Calculated properties

RbMgRhCl$_6$ (rubidium magnesium rhodium chloride) in P312, No. 149, (11$\bar{2}$0) surface, 9.4 Å film by TM (remark: doubtful: it includes the strain energy of another functional's geometry) → surface energy per unit area 0.42 J/m^2
Sr$_2$NiGe$_2$ (strontium nickel germanide) in C2/m, No. 12, neutral V$_{Ni}$ defect, 30-atom cell, from the pure elements by LDA (remark: doubtful: it includes the strain energy of another functional's geometry) → ΔE$_f$ 1.08 eV
LaHfP2 in R-3m, neutral Hf-on-La antisite, 28-atom cell by r2SCAN → mean radial displacement of the defect's first coordination shell (positive outward) -0.157 Å, largest displacement magnitude among host-lattice atoms 0.161 Å
ZrI$_2$Cl in Amm2, No. 38 by revM06 (remark: doubtful) → theoretical largest eigenvalue gap in the neighborhood of the Fermi level 2.632 eV